DFT results

| Compound | Symmetry | Case | Method | Lattice constant a [Å] | Lattice constant b [Å] | Lattice constant c [Å] | Mean distance from the doped site to its 12 nearest neighbours [Å] | Change in volume per atom [%] |
|---|---|---|---|---|---|---|---|---|
| Ag3Cu3Sn2 | Pmm2 | In substituting for Sn (site 1 of 2), 25% In | DFT-PBEsol | 4.475 | 5.789 | 4.958 | 2.865 | -0.511 |